Crystal  Symmetry  Functional  Remark  Mixing enthalpy with respect to Pmma AuTe₂I and Pmma AuP₂I [meV atom⁻¹]
Au₂P₃TeI₂  Pm  LDA  doubtful: it includes the strain energy of another functional's geometry  39.11